compound, space group, method, remark, alloy formation enthalpy from the R-3c parent compounds NaNO3 and AgNO3 [meV/atom]
NaAgN2O6, R-3, LDA, doubtful: it includes the strain energy of another functional's geometry, -2.456